Within r²SCAN, Na on In's site in ZnInGaO4 in R3m (ordered model, neutral) is found to have a distance between Na and its 2 nearest O neighbours of 2.20 Å, a k_stretch(Na–O) for the 2 nearest O atoms of 3.2 eV/Å², a Na–O distance (3rd to 4th nearest O atoms) of 2.25 Å, a radial force constant per pair for the 3rd to 4th shortest Na–O distances of 2.4 eV/Å², a separation between sodium and its 5th closest neighboring oxygen atom of 2.35 Å and a spring constant along the line from sodium to the 5th closest oxygen atom of 1.1 eV/Å².
Within GGA-PBEsol, an interstitial sodium atom in bixbyite In2O3 in Ia-3, cubic (defect charge of +1) is found to have a distance between Na and its 3 nearest O neighbours of 2.27 Å, a k_stretch(Na–O) for the 3 nearest O atoms of 1.9 eV/Å², an interatomic distance r between Na and its 4th–6th closest O atoms of 2.32 Å, a radial spring constant between sodium and the 4th to 6th closest oxygen atoms of 1.3 eV/Å², a distance between Na and its 4 nearest In neighbours of 2.59 Å and a k_stretch(Na–In) for the 4 nearest In atoms of 4.4 eV/Å².